Simulation summary

* 4H-SiC(0001) contacted by Nb3Pb: r²SCAN energy per unit interface area 1.48 J m⁻²
* Si(100) contacted by ErSi, with segregated Ga: r²SCAN energy per unit interface area 0.96 J m⁻²